[DFT-LDA] Mg6InGa5 (C2/m, no. 12), neutral vacant Ga site (Va_{Ga}) (site 3 of 3), pure-element reservoirs, 24-atom supercell (remark: doubtful: it includes the strain energy of another functional's geometry): E_form = 0.71 eV